Computed values

We ran r²SCAN+rVV10 on a C atom (bonded to H, C and N; one of 2 alike) of intact adsorbed 1,3-dimethylimidazol-2-ylidene on amorphous SiO2 with 4.1 F atoms/nm² (coverage 0.69 × 10¹⁴ cm⁻²) (remark: one small patch, and a learned potential made the glass; the surface is metastable, as it has a lower form) and found that its d(C–H) is 1.08 Å, its d(C–C) is 1.35 Å, its d(C–N) is 1.37 Å and its height relative to the topmost heavy atom of the surface before adsorption is 0.0 Å.
We ran DFT-PBEsol on the band of the bend of OH bonded to two Al (the highest in wavenumber of 3 such; one mode per cell) at the reacting site after the step O-H* + O-Hf(OH)3* → (O)2Hf(OH)2* + H2O (earlier: HfCl4 binds at O-H and loses Cl as HCl, then H2O replaces the grafted group's Cl with OH, releasing HCl (three times)) on hydroxylated α-Al2O3(0001), with 15.3 bridging OH per nm² (1.4 nm² cell) (remark: not checked against measurements; the product may have lower forms; rough, from few k-points) and found that its IR intensity per cell summed over both in-plane directions is 71 km/mol.
When Ta impurity at the Σ9 (221)[1-10] symmetric tilt grain boundary in face-centered cubic Rh (most compressed Rh substitutional site, solute coverage 1/0.87 nm⁻²) is calculated with DFT-r2SCAN (remark: this method missed its lab check), the energy of the segregated solute minus that of the solute on a substitutional site in bulk Rh is 0.09 eV.
We ran DFT-r2SCAN on a Ga atom (bonded to 4 O; 3.88 Å from the defect) at an O vacancy with one H 4.0 Å away (charge +1; as H on metal; the missing O was bonded to 3 Ga; the metals nearest to the vacant site are Ga at 1.7 Å, Ga at 2.1 Å, Ga at 2.4 Å, Ga at 3.0 Å and Ga at 3.4 Å) in amorphous Ga-Zn oxide (Ga:Zn = 5:1) (remark: such values missed their lab check; a learned potential made the glass; includes a lasting rearrangement of the glass) and found that its ⁷¹Ga quadrupolar coupling constant C_Q is -6.2 MHz and its electric field gradient asymmetry parameter is 0.79.
We ran r²SCAN on r²SCAN+rVV10 geometries on the reaction Si-O + HF → Si-F + H-O of one molecule with one Si-O bond in a-Y2Si2O7 (at the bond giving the lowest saddle point located) (remark: barely checked against measurements; a learned potential made the glass; probably about 0.2 eV too low, to judge by coupled cluster on molecules; the search is unsure in glasses with a metal; the molecule may have easier ways to react; the attacked bond doesn't fully break; includes the molecule's move from another atom, where it may react more easily) and found that its E_act with respect to the molecule's most favorable state next to the bond is 0.23 eV.
We ran DD-PBE0 on HSE06 geometries on the complex formed by Ca replacing Al and Ca replacing Al in wurtzite aluminum nitride (charge +1, spin 3/2, about C1 symmetry, nucleus: Al with 4 N at 1.85 to 1.90 Å, 3.54 Å from the atom with the most spin) (remark: the ground state is unsure; the sign means little, as η is near 1) and found that its aluminum-27 nuclear quadrupole coupling eQV_zz/h is 6.41 MHz.
When the complex formed by Zn replacing In and Zr replacing In in bixbyite indium(III) oxide [Ia-3] (charge +1, spin 1/2, on the In site with 6 O at a mean 2.19 Å and the In site with 6 O at a mean 2.19 Å, about C1 symmetry, nucleus: In with 6 O at 2.14 to 2.27 Å, 2.27 Å from the atom with the most spin) is calculated with DD-PBE0 on HSE06 geometries (remark: the isotropic part lacks core polarization), the A_iso(¹¹⁵In) is -55.1 MHz and the b(¹¹⁵In) (A∥ = a + 2b) is -1.83 MHz.
We ran DFT-PBEsol on AlN, layered hexagonal, buckling suppressed by constraint, cation-site dopants Ga (8.33%) and La (8.33%) (cell and ions relaxed to zero stress, single Al40Ga4La4N48 SQS cell) (remark: not checked against measurements) and found that its energy difference from the wurtzite phase, E − E_wurtzite is 256.5 meV per formula unit.